Computed values

* zinc-blende CdS, Al in an interstitial position (Al_i), in the growth that favours it most, with chemical potentials relative to the elements of -0.84 eV for Al: r²SCAN with HSE06 band edges (remark: a lower state may be missing; the guest may have taken a host atom's site; not checked against measurements) formation energy with Fermi level at valence band top (charge +1) 0.89 eV
* diamond cubic Si, Sb substitutional paired with N in an interstitial position (Sb_Si–N_i), net spin 1 μB at charge +1 and 0 μB at charge 0: DD-r²SCAN (remark: such barriers missed their lab check, and real ones can be far lower) classical capture barrier from the configuration-coordinate curves (hole capture at charge 0) 0.00 eV, Marcus capture barrier (hole capture at charge 0) 0.00 eV
* wurtzite AlN, W substituting for Al (W_Al), charge +1, 2 unpaired electrons, no free-carrier scattering, averaged over directions: HSE06 (partly with r²SCAN force constants) + T-matrix and Boltzmann transport (remark: the same calculation in r2SCAN missed its lab check on dopants that give free carriers; the defect's scattering is probably a little low; leaves out scattering by the defect's spin or reorientation) lattice thermal conductivity at 300 K (1e17 defects/cm³) 336 W/(m K), lattice thermal conductivity at 300 K (1e18 defects/cm³) 313 W/(m K), lattice thermal conductivity at 300 K (1e19 defects/cm³) 237 W/(m K), lattice thermal conductivity at 300 K (1e20 defects/cm³) 107 W/(m K), lattice thermal conductivity at 300 K (1e21 defects/cm³) 26.6 W/(m K)
* bare Ru(0001), reaction Mo(NMe2)4 → C8H23MoN4* + H* (by C-H scission; Mo(NMe2)4 = tetrakis(dimethylamido)molybdenum), 1.01 nm² cell: r²SCAN+rVV10 (remark: this method missed its lab check on barriers; crowded by its periodic images) activation barrier (from the adsorbed state) 0.33 eV, transition-state energy (relative to the separated reactants) -4.08 eV
* amorphous SiO2 capacitor with Ru(0001) electrodes and 1.1 excess O atoms per nm², O atom (bonded to 2 Si at 1.62 to 1.67 Å with an angle of 127°; 2.6 Å from the defect's centre; 4.1 Å into the amorphous SiO2 from the electrode's outer plane) at an O vacancy (3.8 Å into the amorphous SiO2 from the electrode's outer plane) in a stack: LAK ΔSCF on r²SCAN geometries (remark: atoms' shifts narrowly missed their lab check; one small model of the interface; the shift's zero is unsure by a few tenths of an eV) core-level O 1s binding-energy shift (relative to the mean line 3 to 5.5 Å from the metal in the amorphous SiO2 without the defect) 0.05 eV
* MnP-type RhSi(001), Si termination, smooth bare surface, cut with its top layer 0.73 Å above the next (Si) layer, primitive surface cell: r2SCAN meta-GGA relaxation of the top interlayer spacing (negative if it contracts) -3.3 %
* hydroxylated m-ZrO2(-111) [4.5 bridging OH nm⁻², 4.5 OH nm⁻² → Cl], 1.33 nm² cell: r²SCAN+rVV10 mean Bader charge (added Cl bonded to 2 Zr) -0.69 e, mean Cl-Zr bond length (added Cl bonded to 2 Zr) 2.667 Å
* gas-phase dissociation GaH2(NHMe)⁺ → GaH(NHMe)⁺ + H: ωB97M-V//ωB97X-D3(BJ) (remark: not checked against measurements) dissociation energy at 0 K 1.73 eV
* amorphous Al2O3 with 7.2 OH per nm², reaction O-H* + MoO2Cl2 → O-MoO2Cl* + HCl at a full inhibitor layer of ethanethiol (bound by EtSH + OH* → C2H5S* + H2O; 4.5 per nm²), 1.11 nm² cell: optB88-vdW//r²SCAN+rVV10 (remark: not checked against measurements; one patch of a glass that a learned potential made; the separated products may be too high; the slab has a lower form) reaction energy (from the separated reactants to the separated products) 0.10 eV
* ligand loss from Mo(N(CH3)2)2* to give Mo(N(CH3)2)* and N(CH3)2* on Mo(110): harmonic transition-state theory on optB88-vdW//rev-vdW-DF2 (remark: the same calculation in rev-vdW-DF2 missed its lab check on barriers) log10 of the forward rate constant in s⁻¹ (200 °C) 2.9, log10 of the forward rate constant in s⁻¹ (300 °C) 4.7, log10 of the forward rate constant in s⁻¹ (400 °C) 6.0, log10 of the backward rate constant in s⁻¹ (300 °C, per site at unit coverages) 9.3
* cyclo[CH2CH2CH2CHCHCH] ring on Si-terminated MoSi2(112) (tetragonal phase): optB88-vdW//rev-vdW-DF2 (remark: the same calculation in rev-vdW-DF2 missed its lab check) formation energy (against CH4(g) and H2(g)) 4.28 eV
* cobalt silicide CoSi2 (Fm-3m), isolated [110] nanowire with a diameter of 0.62 nm, made, 9 atoms per repeat, as Co3Si6: PBEsol on rescaled r²SCAN geometries (remark: functionals differ widely on its moments) largest atomic magnetic moment 0.29 μB, lowest atomic magnetic moment (negative if opposed to the largest) 0.00 μB, net sum of the atomic magnetic moments (per 9-atom cell) 0.87 μB
* hafnium zirconium oxide HfZrO4 (Pc), Cu substituting for Hf (Cu_Hf), polar orthorhombic phase, Hf and Zr in alternate (001) planes, charge +1, spin 2, about C1 symmetry, nucleus: Hf with 7 O at 2.09 to 2.21 Å, 3.82 Å from the atom with the most spin: r²SCAN on HSE06 geometries (remark: this charge is never the stable one; a lower, rearranged state exists) net spin on the atom (in its Voronoi cell) -0.014 electrons
* 4H-CSi (P6_3mc), Pb substituting for C (Pb_C), 4H polytype, hexagonal (h) C site, neutral, 1e20 defects/cm³: r²SCAN + T-matrix and Boltzmann transport (remark: this method missed its lab check) mean phonon-defect scattering rate from the force-constant change alone (2 THz) 0.12 ns⁻¹, mean phonon-defect scattering rate from the force-constant change alone (3 THz) 0.65 ns⁻¹, mean phonon-defect scattering rate from the force-constant change alone (4 THz) 2.3 ns⁻¹, mean phonon-defect scattering rate from the force-constant change alone (6 THz) 20 ns⁻¹, mean phonon-defect scattering rate from the force-constant change alone (8 THz) 190 ns⁻¹, mean phonon-defect scattering rate from the force-constant change alone (12 THz) 100 ns⁻¹
* rock-salt NZr, N-vacancy-assisted migration of N-site O, path: the lowest for long-range travel: r2SCAN meta-GGA (remark: a rival form or path lies close; not checked against measurements) migration volume (positive if pressure raises the barrier) 7.3 Å³, slope of the migration barrier with tensile biaxial strain in the (001) plane (minimum over orientations) -302 meV/%, slope of the migration barrier with tensile biaxial strain in the (001) plane (maximum over orientations) -128 meV/%, slope of the migration barrier with tensile strain under uniaxial stress along [100] (minimum over orientations) -127 meV/%, slope of the migration barrier with tensile strain under uniaxial stress along [100] (maximum over orientations) 17 meV/%
* one Kr atom on free-standing monolayer h-BN with a four-atom hole (one N and its three neighbours) whose 6 rim atoms are replaced by O, at the transition state for passing through: r²SCAN+rVV10 deformation energy of the sheet 0.65 eV, net spin moment 0.00 μB
* the Σ3 (110) twist grain boundary in bcc Fe: r2SCAN meta-GGA (remark: this method missed its lab check; r2SCAN probably overstates its magnetism) grain boundary energy 0.307 J/m², excess volume per area 0.07 Å
* aqueous cleavage of the B-O bond of [B(OH)2F-OSiH3]⁻ (a cluster model of borosilicate glass) by water, 3 further explicit waters, in pure water, dissociative path: r²SCAN-D4/SMD//B3LYP-D4 (remark: this method missed its lab check) Gibbs energy barrier at 25 °C (largest rise from the reactants or any minimum reached first) 49.5 kJ/mol, log10 of the Eyring rate per bond in s⁻¹ (25 °C, in pure water) 4.1
* α-quartz O2Si (P3_221), As substituting for Si paired with B substituting for Si (As_Si–B_Si), in its lowest form at each charge: HSE06 hybrid DFT (remark: the supercell may bias an open shell's anisotropy; it may have changed its form; not checked against measurements) transition level above the valence band top at -2% biaxial strain in the (001) plane (+1/0) 0.733 eV
* reaction Ir(C2H4)2(acac)* + O* → Ir(C2H4)2* + CH3C(O)2CHC(CH3)O* on Ir(211), acac: acetylacetonate: harmonic transition-state theory on RPBE//rev-vdW-DF2 (remark: only an estimate, as no saddle converged) log10 of the forward rate constant in s⁻¹ (200 °C, per site at unit coverages) -11.1, log10 of the forward rate constant in s⁻¹ (300 °C, per site at unit coverages) -6.8, log10 of the forward rate constant in s⁻¹ (400 °C, per site at unit coverages) -3.7, log10 of the backward rate constant in s⁻¹ (300 °C, per site at unit coverages) -16.8
* pristine TiN(100), reaction HfCp(OMe)3 → C8H13HfO3* + H* (by C-H scission, with the H going to the surface's N; HfCp(OMe)3 = (cyclopentadienyl)trimethoxohafnium), 1.16 nm² cell, gas at 10 Pa: transition-state theory on rev-vdW-DF2//r²SCAN+rVV10 (remark: this method missed its lab check on sticking probabilities; crowded by its periodic images) log10 of the rate constant of the reaction from the adsorbed state in s⁻¹ (250 °C) 2.1
* CCN adsorbed on Co/Si-terminated CoSi(100): rev-vdW-DF2 shortest bond from adsorbate C to surface Si 1.84 Å, shortest bond from adsorbate C to surface Co 2.13 Å, shortest bond from adsorbate N to surface Co 2.18 Å, C-C bond length within the adsorbate 1.40 Å, C-N bond length within the adsorbate 1.19 Å
* H interstitial at the asymmetric Σ75 (3 -4 0)/(2 -11 10) grain boundary in fcc Cu (misorientation 52.2°), site ranked 48 of 151 from the most stable by a learned potential, 1.04 solute atoms per nm²: PBEsol + Landauer transport (remark: the same calculation in r2SCAN missed its lab check on pure metals' clean boundaries) specific resistance added to the clean boundary's 0.022 fΩ m², specific resistance 0.217 fΩ m², mean electron reflection probability 20.2 %, Landauer conductance per area 0.9324 ×10¹⁵ S/m²
* free-standing 2H-WSe2 monolayer with Br at the Se site: rev-vdW-DF2 (remark: not checked against measurements) formation energy when neutral (from solid Br and solid Se) 1.80 eV
* N on O's site near the interface of amorphous Al2O3 on amorphous InGaZnO4, 0.2 Å into the amorphous InGaZnO4 from interface 1: HISS (remark: one site in one model; a metastable level in HSE06; the glass itself may hold the carrier; includes a wider rearrangement of the stack; the same calculation in HSE06 missed its lab check) transition level above valence band of amorphous InGaZnO4 (+2/+1) 3.40 eV
* the gas-phase reaction ZnH(CF3) → Zn + CHF3: transition-state theory on r²SCAN-D4//PBE0-D3(BJ) (remark: not checked against measurements; the program warned about an electronic state) log10 of the high-pressure rate constant in s⁻¹ (200 °C) -17.8, log10 of the high-pressure rate constant in s⁻¹ (300 °C) -12.2, log10 of the high-pressure rate constant in s⁻¹ (400 °C) -8.2
* bare a-InGaZnO4 surface, surface O atom (bonded to Zn and 2 In, and to Mg of the adsorbate; 1.8 Å below the adsorbate-free surface's top heavy atom) beside reacted MgCp2 (split into C5H5Mg (on O and Zn) and C5H5 (on In)), coverage 0.86 per nm²: r²SCAN+rVV10 (remark: one small patch, and a learned potential made the glass; other products may be lower) bond length O-Zn 1.91 Å, shortest bond length O-In 2.21 Å, longest bond length O-In 2.25 Å, bond length O-Mg (to the adsorbate) 2.11 Å
* gaseous PO(OH)2, name: dihydroxooxophosphorus: binary-encounter-Bethe (BEB) theory on Hartree-Fock orbitals with an ωB97M-V threshold (remark: not checked against measurements) electron-impact ionization rate coefficient (Maxwellian electrons, kT = 2 eV) 9.2e-17 m³/s, electron-impact ionization rate coefficient (Maxwellian electrons, kT = 3 eV) 8e-16 m³/s, electron-impact ionization rate coefficient (Maxwellian electrons, kT = 5 eV) 6e-15 m³/s, electron-impact ionization rate coefficient (Maxwellian electrons, kT = 10 eV) 3.8e-14 m³/s
* the reaction TiBr4* + AlH2* → AlH2Br* + TiBr3* on Al-terminated Al3Ti(110): r²SCAN+rVV10//rev-vdW-DF2 (remark: this method puts whole depositions too far uphill; may include the slab's own magnetism; the program warned about an electronic state) reaction energy (each species adsorbed separately) -0.17 eV
* amorphous In-Zn oxide (In:Zn = 1:2), In atom (neighbours O at 2.07, 2.14, 2.16, 2.17 and 2.22 Å; nearest metal Zn at 2.86 Å; 2.66 Å from the defect) at interstitial H (charge +1; as a hydroxyl; nearest metals Zn at 2.4 Å, Zn at 2.6 Å, Zn at 2.6 Å, In at 2.7 Å and In at 2.8 Å): r2SCAN meta-GGA (remark: such values missed their lab check, which had only other elements; a learned potential made the glass) quadrupole coupling C_Q of ¹¹⁵In 159 MHz, field-gradient asymmetry η 0.73
* surface-bound N atom on the Al-terminated RuAl(100) slab, 1.4 N atoms/nm², most stable site: rev-vdW-DF2 (remark: this method missed its lab check on pure metals) adsorption energy (N taken from gaseous NH3 minus 3/2 H2, negative if exothermic) 0.16 eV
* unsupported 8-cation-layer HfO2 (100) slab cleaved from the tetragonal P42/nmc phase, indexed on a 3.6 × 3.6 × 5.2 Å cell, with 2 H2O taken up on each face per 37 Å² cell: one-shot HSE06 on r²SCAN+rVV10 orbitals and geometries (remark: not checked against measurements; sensitive to the arrangement of H; the k-mesh can miss a band edge) ionisation energy (mean of both faces) 6.16 eV, electron affinity (mean of both faces) 0.80 eV, calculated band gap (counting any surface states) 5.36 eV